2L HfSe2 with antiparallel AbC-AcB stacking order, out-of-plane pressure of 2 GPa, stacking labeled bottom to top, anions in uppercase | rev-vdW-DF2 with spin-orbit coupling (remark: not checked against measurements) | difference in mean electrostatic potential at the atomic sites (upper layer minus lower): 80.2 mV
amorphous In-Ga-Zn-O (In:Ga:Zn = 3:1:2), Zn atom (neighbours O at 1.97, 1.99 and 1.99 Å; H at 1.63 Å; nearest metal Zn at 2.84 Å; 1.63 Å from the defect) at interstitial H (charge -1; as H on metal; nearest metals Zn at 1.6 Å, Zn at 1.7 Å, Ga at 3.1 Å, In at 3.3 Å and In at 3.3 Å) | LAK ΔSCF on r2SCAN geometries (remark: not checked against measurements; a learned potential made the glass; usually not the lowest form at this charge; without the cell's charged background, about 0.2 eV higher per unit of positive charge) | Zn 2p core-level binding energy shift relative to the Zn average in the defect-free film: -0.14 eV
cubic ceric oxide, Y replacing Ce | DD-RSH-CAM | shortest Y–O bond length, q = -1: 2.38 angstrom | displacement of Y from the lattice site in charge state -1: 0.00 angstrom
amorphous InGaZnO4, O atom (bonded to 2 In and 2 Zn; 2.39 Å from the defect) at an O vacancy holding one H (charge +1; as H on metal; the missing O was bonded to 2 In and 1 Zn; nearest metals In at 2.1 Å, In at 2.1 Å, Zn at 2.3 Å, Ga at 2.9 Å and Zn at 3.1 Å) | r²SCAN (remark: not checked against measurements; a learned potential made the glass; the structure isn't a minimum in HSE06; without the cell's charged background, about 0.2 eV higher per unit of positive charge; with the core hole its sign may differ) | initial-state O 1s core-level binding energy shift relative to the O average in the defect-free film: 0.37 eV | ΔEB(O 1s, initial state) with respect to the same site in the defect-free cell: 0.67 eV
gaseous POI2⁻, singlet, anion of: diiodooxophosphorus | ωB97X-D3(BJ) | phosphorus–oxygen distance: 1.478 angstrom | central atom–ligand distance d(P–I): 2.624 angstrom | bond angle ∠(I–P–I): 96 ° | angle between the P–I and P–O bonds: 106 °
single O atom on pristine α-Al2O3(0001) | r2SCAN+rVV10 | shortest interatomic distance to O at the top of the lowest hopping barrier: 1.52 angstrom | height above the topmost atom of the clean surface at the saddle point of the lowest-barrier hop: 1.28 angstrom | Bader charge at the transition state of the lowest-barrier hop: -0.62 e | Hirshfeld spin moment (absolute value) of the diffusing adatom at the top of the lowest hopping barrier: 0.00 Bohr magnetons
InMe3 adsorbed on Si(100)-(2×1), with one F on each dimer atom, 0.85 intact molecules per nm² | RPBE-D3//r2SCAN+rVV10 (remark: not checked against measurements; at best metastable, as a reacted form is lower in r2SCAN+rVV10) | E_ads (negative for stable adsorption): -0.22 eV
dissociation of adsorbed BN into adsorbed B and N on Ru(10-15) | harmonic transition-state theory on optB88-vdW//rev-vdW-DF2 (remark: the same calculation in rev-vdW-DF2 missed its lab check on barriers) | log10 kf(200 °C) in s⁻¹: -2.9 | log10 kf(300 °C) in s⁻¹: -0.2 | log10 kf(400 °C) in s⁻¹: 1.8 | log10 of the reverse reaction rate per site in s⁻¹ at unit coverages and 300 °C: 1.8
Si-H scission by F⁻(aq) (SiGe model cluster: Si(GeH3)(SiH3)(OH)-H), associative pathway, 3 additional explicit waters, etchant concentration 1 mol/L | ωB97M-V/SMD//B3LYP-D4 (remark: this method missed its lab check; the change with temperature is unreliable) | effective activation Gibbs energy at 80 °C (maximum rise above the lowest preceding minimum, reactants included): 94.8 kJ/mol | log10 of the reaction rate per bond in 1/s from the Eyring equation at 80 °C with 1 M etchant: -1.2
slab of Al0.25Ga0.75N with Si3N4-covered polar faces, N atom (bonded to 2 Si at 1.64 to 1.65 Å with an angle of 137°; 3.0 Å from the defect's centre; 3.7 Å into the amorphous Si3N4 from the interface at the N face (000-1) of Al0.25Ga0.75N) at an N vacancy (charge -1; 1.8 Å into the amorphous Si3N4 from the interface at the N face (000-1) of Al0.25Ga0.75N) in a stack | HSE (remark: one small model of the interface) | ground-state intrinsic atomic orbital (IAO) charge on the nitrogen atom: -1.17 e
an isolated pair of neutral Ar and Cd atoms, lowest electronic state found, head-on collision, by centre-of-mass energy | scalar-relativistic MP2 (remark: not checked against measurements) | distance of closest approach r0 at E = 1 eV: 2.434 angstrom | distance of closest approach r0 at E = 3 eV: 2.070 angstrom | distance of closest approach r0 at E = 10 eV: 1.700 angstrom | distance of closest approach r0 at E = 30 eV: 1.392 angstrom | distance of closest approach r0 at E = 100 eV: 1.069 angstrom | distance of closest approach r0 at E = 300 eV: 0.817 angstrom
Mo(NMe2)4 adsorbed on amorphous SiO2 with 4.1 F per nm², 0.69 intact molecules per nm² | HSE06-D3//r2SCAN+rVV10 (remark: not checked against measurements; one small patch, and a learned potential made the glass; the surface is metastable, as it has a lower form; at best metastable, as a reacted form is lower in r2SCAN+rVV10) | E_ads (negative for stable adsorption): -0.79 eV
process e⁻ + Ru(CO)2(PH3) → Ru(CO)(PH3)⁻ + CO (DEA, gas phase) | CCSD(T)//ωB97X-D3(BJ) (remark: not checked against measurements) | thermochemical reaction threshold ΔE(0 K): 0.84 eV
Ta2N (space group P-31m), Li migration by the vacancy mechanism, on Ta's site, paired with a vacancy of Ta | PBEsol on r2SCAN geometries (remark: not checked against measurements) | impurity–vacancy binding energy (positive if attractive): 0.26 eV
the gas-phase reaction WO2Br2 + H2 → WO2HBr + HBr | r2SCAN-D4//PBE0-D3(BJ) (remark: not checked against measurements) | enthalpy of activation at 298 K (one step, relative to separated reactants): 142.9 kJ/mol
gas-phase dissociation SnCl2(PMe3) → SnCl(PMe3) + Cl | ωB97M-V//ωB97X-D3(BJ) (remark: not checked against measurements) | bond dissociation energy at 0 K: 4.04 eV